First-principles data

PW91 gives β-nickel monoaluminide a mean density of states in a window of roughly ±0.2 eV centred on E<sub>F</sub> of 0.421 states/eV per atom and a mean Fermi speed of 6.984 10⁵ m/s.

RPBE predicts that Ti3V2CN4 in R3m (at 9 GPa) has a mean density of states in a window of roughly ±0.2 eV centred on E<sub>F</sub> of 0.474 states/eV per atom.